Computed values

| Compound | Case | Theory | Remark | Result |
|---|---|---|---|---|
| 5-layer stack of BN in Ab Ca Ac Ca Ab stacking | sites lettered from the bottom, anions in capitals | r2SCAN+rVV10 | not checked against measurements | interlayer binding energy per interface 21.46 meV Å⁻²; electrostatic potential difference (vacuum above minus vacuum below) 0.0 mV; 2D electric polarization along the upward surface normal 0.000 pC/m |
| a bilayer of α-In2Se3-type In2S3 (fourfold side down) on α-In2Se3-type In2S3 (fourfold side up) sliding from AcBbA BcCaB to AcBbA CaAbC stacking | sites lettered from the bottom, anions in capitals | optB86b-vdW | not checked against measurements; a layer's own planes slip at some shifts, so it may keep its form only by symmetry; sensitive to the choice of valence shells | layer-layer binding energy 18.97 meV Å⁻²; peak interlayer shear stress τ_max 340 MPa |